First-principles data

formula & symmetry & functional & remark & result \\
\hline
hexagonal Re (rhenium) & No. 194 & DFT (r2SCAN) & not checked against measurements & area-normalized bulk ballistic conductance G_bal/A along [11-2-3] at 300 K 1.40 ×10¹⁵ S/m² \\
cubic TaN (tantalum mononitride) & No. 225 & RPBE on rescaled r²SCAN geometries & not checked against measurements & area-normalized bulk ballistic conductance G_bal/A along [1-10] at 300 K 1.62 ×10¹⁵ S/m² \\